Task: estimate the r2SCAN+rVV10 result for a shorted capacitor of wurtzite GaN (0001) between Cr(110) electrodes (8 cation planes thick, bcc Cr strained to fit the film, single domain, planes counted from the interface that the polarization points away from) (remark: not checked against measurements; an interface reacted).
Answer: DOS at the Fermi level in cation layer 7 0.016 per eV per cation and DOS at the Fermi level in cation layer 8 0.062 per eV per cation

Q: What does r2SCAN+rVV10 give for the short-circuited V/KNbO3/V heterostructure (tetragonal P4mm film, all layers (001)-oriented) (17 cation planes thick, ending in NbO2, bcc V strained to fit the film, abrupt single-domain model, planes counted from the interface that the polarization points away from) (remark: not checked against measurements; the electrode is strained by up to 5.8%)?
A: The DOS at the Fermi level in cation layer 7 is 0.00042 per eV per cation, the DOS at the Fermi level in cation layer 8 is 5.9e-06 per eV per cation, the DOS at the Fermi level in cation layer 9 is 0.00012 per eV per cation, the DOS at the Fermi level in cation layer 10 is 3.8e-06 per eV per cation, the DOS at the Fermi level in cation layer 11 is 0.00035 per eV per cation and the DOS at the Fermi level in cation layer 12 is 2e-05 per eV per cation.

Q: What does r2SCAN+rVV10 give for the TiB2(0001)/w-Al0.67Sc0.33N(0001)/TiB2(0001) junction in short circuit with Ti termination of both electrodes (8 cation planes thick, ordered alloy with zigzag chains of the rarer cation, AlB2-type TiB2 strained to fit the film, abrupt single-domain model, planes counted from the interface that the polarization points away from) (remark: not checked against measurements; the electrode is strained by up to 6.8%)?
A: The DOS at the Fermi level in cation layer 7 is 0.024 per eV per cation and the DOS at the Fermi level in cation layer 8 is 0.12 per eV per cation.

Q: What does r2SCAN+rVV10 give for the Pd/o-HfO2/Pd stack in short circuit ((001)-oriented Pca2_1 film, (111)-oriented metal) (8 cation planes thick, fcc Pd strained to fit the film, abrupt single-domain model, polarization counted from cubic fluorite, planes counted from the interface that the polarization points away from) (remark: not checked against measurements; the electrode is strained by up to 5.3%; an electrode reconstructed)?
A: The DOS at the Fermi level in cation layer 7 is 0.0076 per eV per cation and the DOS at the Fermi level in cation layer 8 is 0.047 per eV per cation.

Q: What does r2SCAN+rVV10 give for a ferroelectric orthorhombic (Pca2_1) HfO2 (001) film sandwiched between short-circuited SrO-terminated SrVO3(001) electrodes (8 cation planes thick, cubic perovskite SrVO3 strained to fit the film, abrupt single-domain model, polarization counted from cubic fluorite, planes counted from the interface that the polarization points away from) (remark: not checked against measurements; the electrode is strained by up to 7.2%)?
A: The DOS at the Fermi level in cation layer 7 is 0.00022 per eV per cation and the DOS at the Fermi level in cation layer 8 is 0.0082 per eV per cation.

Task: estimate the r2SCAN+rVV10 result for a wurtzite GaN(0001) capacitor with short-circuited Au(111) electrodes (thickness 8 cation planes, fcc-Au strained in plane to the ferroelectric, atomically sharp interfaces, monodomain, plane index increasing along P) (remark: not checked against measurements).
Answer: DOS at the Fermi level in cation layer 7 0.010 per eV per cation and DOS at the Fermi level in cation layer 8 0.055 per eV per cation

Task: estimate the r2SCAN+rVV10 result for a shorted capacitor of polar (Pca21) HfO2 (001) between Ag(111) electrodes (8 cation planes thick, fcc Ag strained to fit the film, abrupt single-domain model, polarization counted from cubic fluorite, planes counted from the interface that the polarization points away from) (remark: not checked against measurements).
Answer: DOS at the Fermi level in cation layer 7 0.0030 per eV per cation and DOS at the Fermi level in cation layer 8 0.069 per eV per cation

Task: estimate the r2SCAN+rVV10 result for a wurtzite Al0.67Sc0.33N(0001) capacitor with short-circuited Pt(111) electrodes (8 cation planes thick, ordered alloy with zigzag chains of the rarer cation, fcc Pt strained to fit the film, abrupt single-domain model, with Al in place of all the outermost cations at its top interface, polarized away from the top interface, planes counted from the interface that the polarization points away from) (remark: not checked against measurements).
Answer: DOS at the Fermi level in cation layer 7 0.010 per eV per cation and DOS at the Fermi level in cation layer 8 0.017 per eV per cation

Task: estimate the r2SCAN+rVV10 result for the short-circuited Au/BaTiO3/Au heterostructure (tetragonal P4mm film, all layers (001)-oriented) (17 cation planes thick, ending in TiO2, fcc Au strained to fit the film, abrupt single-domain model, planes counted from the interface that the polarization points away from) (remark: not checked against measurements).
Answer: DOS at the Fermi level in cation layer 7 0.14 per eV per cation, DOS at the Fermi level in cation layer 8 0.0027 per eV per cation, DOS at the Fermi level in cation layer 9 0.30 per eV per cation, DOS at the Fermi level in cation layer 10 0.0056 per eV per cation, DOS at the Fermi level in cation layer 11 0.62 per eV per cation and DOS at the Fermi level in cation layer 12 0.0097 per eV per cation

Q: What does r2SCAN+rVV10 give for a wurtzite AlN(0001) thin film sandwiched between VN(001) electrodes under short-circuit conditions (8 cation layers, rock-salt VN strained to match the film, abrupt interfaces, single domain, layers numbered along the polarization direction) (remark: not checked against measurements; the electrode is strained by up to 7.3%; an electrode reconstructed)?
A: The DOS at the Fermi level in cation layer 7 is 0.0024 per eV per cation and the DOS at the Fermi level in cation layer 8 is 0.013 per eV per cation.

Q: What does r2SCAN+rVV10 give for a shorted capacitor of wurtzite Al0.67Sc0.33N (0001) between Ti-ended TiN(111) electrodes (8 cation planes thick, ordered alloy with zigzag chains of the rarer cation, rock-salt TiN strained to fit the film, abrupt single-domain model, with 2/3 N added for each outermost cation at its top interface, polarized toward the top interface, planes counted from the interface that the polarization points away from) (remark: not checked against measurements; the electrode is strained by up to 5.6%)?
A: The DOS at the Fermi level in cation layer 7 is 0.0047 per eV per cation and the DOS at the Fermi level in cation layer 8 is 0.029 per eV per cation.

Q: What does r2SCAN+rVV10 give for a SrRuO3/t-BaTiO3 (P4mm)/SrRuO3 (001) junction with RuO2-terminated electrodes at zero bias (short circuit) (17 cation planes thick, ending in BaO, cubic perovskite SrRuO3 strained to fit the film, abrupt single-domain model, with Pb in place of all the outermost cations at its top interface, polarized toward the top interface, planes counted from the interface that the polarization points away from) (remark: not checked against measurements)?
A: The DOS at the Fermi level in cation layer 7 is 8.6e-07 per eV per cation, the DOS at the Fermi level in cation layer 8 is 1.3e-06 per eV per cation, the DOS at the Fermi level in cation layer 9 is 1.4e-07 per eV per cation, the DOS at the Fermi level in cation layer 10 is 1.4e-05 per eV per cation, the DOS at the Fermi level in cation layer 11 is 1.7e-06 per eV per cation and the DOS at the Fermi level in cation layer 12 is 0.00025 per eV per cation.